Simulation summary

## gas-phase dissociative ionization e⁻ + Se(OMe) → Se + OCH3⁺ (rearranged) + 2 e⁻
ωB97M-V//ωB97X-D3(BJ) results
remark: not checked against measurements
0 K thermochemical limit for the reaction: 9.51 eV

## pristine Mo(110), reaction Mo(NtBu)2(NMe2)2 → Mo(NtBu)(NMe2)2* + NtBu* (Mo(NtBu)2(NMe2)2 = bis(tert-butylimido)bis(dimethylamido)molybdenum) at a full inhibitor layer of aniline (bound by aniline → C6H6N* + ½ H2; 2.6 per nm²), less one molecule per cell,, 1.54 nm² cell
r2SCAN+rVV10 results
Bader charge on the reacting N atom in the transition state: -1.17 e

## 4H-SiC, interstitial Ag atom, net spin 1 μB at charge 0 and 0 μB at charge -1, in a metastable form at charge -1
DD-r2SCAN results
remark: one charge is never the lowest (negative U)
ΔQ (0/-1): 1.48 amu^½ Å
maximum displacement of any atom between the q = 0 and q = -1 geometries: 0.11 Å

## zinc blende Ge0.5Si0.5, interstitial Cu atom, ordered model, charge +1, no free-carrier scattering, 1e20 defects/cm³
r2SCAN + T-matrix and Boltzmann transport results
remark: this method missed its lab check on dopants that give free carriers; the real, disordered material conducts heat much less well; rough, as an atom is too loosely held to be harmonic
avg. phonon-defect relaxation rate 1/τ_def (f = 0.5 THz): 0.014 ns⁻¹
avg. phonon-defect relaxation rate 1/τ_def (f = 1 THz): 0.53 ns⁻¹
avg. phonon-defect relaxation rate 1/τ_def (f = 1.5 THz): 29 ns⁻¹
avg. phonon-defect relaxation rate 1/τ_def (f = 2 THz): 97 ns⁻¹
avg. phonon-defect relaxation rate 1/τ_def (f = 3 THz): 51 ns⁻¹
avg. phonon-defect relaxation rate 1/τ_def (f = 4 THz): 42 ns⁻¹